Calculated properties

formula  space group  functional  relative change in ρ at one-tenth of the assumed scattering rate [%]
Sc5TiN6  C2/m, No. 12  r²SCAN+DMFT at 600 K  89